KNaTa2O6 [Amm2] by WC (remark: doubtful: it includes the strain energy of another functional's geometry) => formation energy -2.70 eV/atom
La2Zn3Hg5 [C2] by r²SCAN => formation energy -0.35 eV/atom
Sn3S5Se [P3m1] by r²SCAN+D3(BJ) => formation energy -0.24 eV/atom
Sr3Ag2Zn2As4 [P-3m1] by HSE06 (remark: doubtful: it includes the strain energy of another functional's geometry) => formation energy -0.83 eV/atom